First-principles data

With PET-OMat-S (machine-learned potential), we obtain for Ni3Ir2Co4 in No. 12 a shear modulus (Hill average) of 105.8 GPa, a Young's modulus (Hill average) of 255.8 GPa, a highest zone-centre vibration of the computed cell of 255.5 cm⁻¹, an energy of mixing from Ir2Ni and Co2Ni in the P-3m1 structure of 18.04 meV/atom, a Poisson's ratio (Hill average) of 0.209 and a longitudinal speed of sound in a polycrystal of 4.789 km/s.

With PET-OMat-S (machine-learned potential), we obtain for AlZrSe in No. 129 a shear modulus (Hill average) of 42.62 GPa, a Young's modulus (Hill average) of 111.1 GPa, an elastic constant C11 of 135.5 GPa, an elastic constant C12 of 110.3 GPa, an elastic constant C13 of 53.54 GPa and an elastic constant C33 of 145.9 GPa.

With PBEsol, we obtain for Ba4N2HI in No. 166 a shear modulus (Hill average) of 19.21 GPa, a Young's modulus (Hill average) of 49.28 GPa, an elastic constant C11 of 66.95 GPa, an elastic constant C12 of 26.69 GPa and an elastic constant C13 of 22.65 GPa.

With PBEsol, we obtain for ordered In0.625Ga0.375Sb in No. 160 a shear modulus (Hill average) of 22.44 GPa, a Young's modulus (Hill average) of 57.74 GPa, an elastic constant C11 of 77.51 GPa, an elastic constant C12 of 30.41 GPa, an elastic constant C13 of 25.90 GPa and an elastic constant C33 of 86.34 GPa.

Calculations on Au2PtCa in No. 123 with MACE-MPA-0 (machine-learned potential) yield a shear modulus (Hill average) of 29.23 GPa, a Young's modulus (Hill average) of 80.61 GPa, an elastic constant C11 of 143.8 GPa, an elastic constant C12 of 93.57 GPa, an elastic constant C13 of 96.35 GPa and an elastic constant C33 of 140.2 GPa.

Calculations on B2 InPd with PET-OMAD-S (machine-learned potential) yield a shear modulus (Hill average) of 35.70 GPa, a Young's modulus (Hill average) of 97.89 GPa, an elastic constant C11 of 149.7 GPa, an elastic constant C12 of 114.8 GPa, an elastic constant C44 of 57.46 GPa and a Poisson's ratio (Hill average) of 0.371.

Calculations on Al2Pd4TiHf in No. 187 with PET-OMat-S (machine-learned potential) yield a shear modulus (Hill average) of 46.80 GPa, a Young's modulus (Hill average) of 126.9 GPa, an elastic constant C11 of 224.7 GPa, an elastic constant C12 of 119.6 GPa, an elastic constant C13 of 95.97 GPa and an elastic constant C33 of 250.6 GPa.

With PBEsol, we obtain for K2NaLiTe2 in P-4m2 a shear modulus (Hill average) of 10.47 GPa, a Young's modulus (Hill average) of 26.71 GPa, an elastic constant C11 of 36.24 GPa, an elastic constant C12 of 8.85 GPa and an elastic constant C13 of 14.51 GPa.

With PET-OMAD-S (machine-learned potential), we obtain for In2Ga5As7 in I-4m2 a shear modulus (Hill average) of 31.35 GPa, a Young's modulus (Hill average) of 80.13 GPa, an elastic constant C11 of 108.5 GPa, an elastic constant C12 of 25.19 GPa, an elastic constant C13 of 46.48 GPa and an elastic constant C33 of 88.52 GPa.

Calculations on Y2Cl2IBr3 in No. 1 with PET-OMat-S+D3(BJ) (machine-learned potential) yield a shear modulus (Hill average) of 5.03 GPa, a Young's modulus (Hill average) of 12.97 GPa, a highest zone-centre vibration of the computed cell of 255.0 cm⁻¹, an energy of mixing from YClBr2 and YClI2 in the C2/m structure of 2.630 meV/atom and a Poisson's ratio (Hill average) of 0.288.

Calculations on ZnCdBe2O4 in No. 156 with MACE-MPA-0 (machine-learned potential) yield a shear modulus (Hill average) of 43.49 GPa, a Young's modulus (Hill average) of 118.0 GPa, an elastic constant C11 of 175.8 GPa, an elastic constant C12 of 94.96 GPa, an elastic constant C13 of 100.2 GPa and an elastic constant C33 of 340.7 GPa.

With Stillinger-Weber (force field), we obtain for Zn4SSeTe2 in Amm2 a shear modulus (Hill average) of 32.85 GPa, a Young's modulus (Hill average) of 86.96 GPa, a Poisson's ratio (Hill average) of 0.323, a longitudinal speed of sound in a polycrystal of 4.906 km/s, a transverse speed of sound in a polycrystal of 2.506 km/s and an elastic Debye temperature of 286.2 K.